Calculated properties

Formula, Space group, Theory, Result
Tl₂BiInBr₆, R3, r²SCAN+rVV10, elastic constant (C11) 31.0 GPa; elastic constant (C12) 22.0 GPa; elastic constant (C13) 9.6 GPa; elastic constant (C33) 6.3 GPa; elastic constant (C44) 3.8 GPa; elastic constant (C14) -3.1 GPa
ZrGaSn, Cmcm, r2SCAN meta-GGA, field gradient Vzz (Zr) -2.46 ×10²¹ V/m²; field gradient's asymmetry (Zr) 0.41; quadrupole coupling size (Zr) 10.5 MHz; highest NQR line (Zr) 3.05 MHz; field gradient Vzz (Ga) 6.49 ×10²¹ V/m²; field gradient's asymmetry (Ga) 0.64
TiHg, P4/mmm, r2SCAN meta-GGA, states at the Fermi level 0.67 per eV per atom
Ba₂GaSbO₆, Fm3̄m, HSE06 hybrid DFT, theoretical least direct gap 2.14 eV; theoretical band gap with spin-orbit coupling 2.14 eV; theoretical least direct gap with spin-orbit coupling 2.14 eV
palladium dioxide, Pnnm, r2SCAN meta-GGA, field gradient Vzz (O) -16.0 ×10²¹ V/m²; field gradient's asymmetry (O) 0.18; quadrupole coupling size (O) 9.90 MHz; highest NQR line (O) 2.95 MHz
Cs₂ZrAg₂Po₄, C222, r²SCAN+rVV10 shifted to the HSE06 gap, theoretical onset above band gap 0.51 eV; onset of direct absorption at 10 per μm 2.49 eV; direct absorption at 589 nm 0.73 per μm; efficiency of an ideal solar cell 0.5 μm thick by direct absorption 16.0 %
DyTiSi, P4/nmm, r2SCAN meta-GGA, bulk modulus 95 GPa
CaZnF₄, P2₁/c, r2SCAN meta-GGA, electron effective mass 0.56 electron masses